Calculated properties

MnFeNi2 (Pmmm, No. 47), -2% biaxial strain in the (100) plane | MEAM (force field) | strain-induced change in total energy: 8.856 meV atom⁻¹ | average in-plane normal stress (+ tensile, − compressive): -6.175 GPa
NbMoAs2 (P-6m2), +1.2% shear strain between [1-100] and [11-20] | PET-OMat-S (machine-learned potential) | strain-induced change in total energy: 0.447 meV atom⁻¹ | shear stress σs: 0.748 GPa
ordered MoS1.75Se0.25 (Pm, No. 6), +2.25% uniaxial strain along [010] | PBE+D3(BJ) | strain-induced change in total energy: 5.286 meV atom⁻¹ | uniaxial tensile stress (negative in compression): 4.332 GPa
InGa6Sb7 (Imm2, No. 44), +1.5% uniaxial strain along [010] | r2SCAN+D3(BJ) | strain-induced change in total energy: 1.803 meV atom⁻¹ | uniaxial tensile stress (negative in compression): 1.298 GPa
PbO (Pmn21), +1.5% biaxial strain in the (010) plane | LDA (remark: doubtful) | strain-induced change in total energy: 3.915 meV atom⁻¹ | average in-plane normal stress (+ tensile, − compressive): 2.355 GPa
LaIr3Si2 (P6/mmm), -1% biaxial strain in the (0001) plane | PBE | strain-induced change in total energy: 3.903 meV atom⁻¹ | average in-plane normal stress (+ tensile, − compressive): -3.580 GPa
GeCN2O (P2_1, No. 4), +0.75% shear strain between [100] and [010] | PET-MAD-S 1.6 (machine-learned potential) | strain-induced change in total energy: 0.204 meV atom⁻¹ | shear stress σs: 0.880 GPa
Si5Ge2Sn3 (Cm), +1% biaxial strain in the (001) plane | PBEsol | strain-induced change in total energy: 1.705 meV atom⁻¹ | average in-plane normal stress (+ tensile, − compressive): 1.193 GPa